{"compound": "Mg14 Ni1 Sn1", "space_group": "P-6m2", "system": "neutral Ni_Mg center (next to 10 Mg, 1 Ni and 1 Sn), 32-atom supercell, referenced to the pure elements", "method": "AM05", "remark": "doubtful: it includes the strain energy of another functional's geometry", "ΔEf [eV]": 0.43}
{"compound": "Ba1 Ir1 O6 Rh1", "space_group": "P312", "system": "neutral F_i center, 27-atom supercell, referenced to the pure elements", "method": "vdW-DF-C09", "remark": "doubtful: it includes the strain energy of another functional's geometry", "ΔEf [eV]": -1.51}
{"compound": "YZr2Pd9", "space_group": "P4/mmm", "system": "neutral Pd vacancy (site 2 of 4), 24-atom cell, from the pure elements", "method": "HSE06", "remark": "doubtful: it includes the strain energy of another functional's geometry", "ΔEf [eV]": 2.56}
{"compound": "CsAgO", "space_group": "I4/mmm", "system": "neutral O interstitial, 36-atom cell, from the pure elements", "method": "PBEsol", "ΔEf [eV]": 0.05}
{"compound": "Rb2AsP2", "space_group": "Fmmm", "system": "neutral As vacancy, 30-atom cell, from the pure elements", "method": "r2SCAN", "ΔEf [eV]": 1.74}
{"compound": "Ba1 Pt1 Zn3", "space_group": "I4mm", "system": "neutral V_Zn center (4-fold site), 25-atom supercell, referenced to the pure elements", "method": "PBEsol", "ΔEf [eV]": 0.84}
{"compound": "Ag1 Au4 Ge3 La2", "space_group": "P-4m2", "system": "neutral V_Au center (site 3 of 3), 30-atom supercell, referenced to the pure elements", "method": "r2SCAN+rVV10+SOC", "remark": "doubtful: it includes the strain energy of another functional's geometry", "ΔEf [eV]": 0.70}
{"compound": "Rb1 S2 Sb1", "space_group": "P-1", "system": "neutral V_Rb center (site 1 of 2), 32-atom supercell, referenced to the pure elements", "method": "PBEsol", "ΔEf [eV]": 3.36}